Simulation summary

[CHGNet 0.3.0 (machine-learned potential)] WTiO₄ in Cmmm, no. 65, +1.6% axial strain in the [010] direction (remark: doubtful: it relaxed to a cell whose proportions differ from the given one's by over 8%): strain energy per atom = 1.827 meV/atom, tension-positive uniaxial stress = 2.975 GPa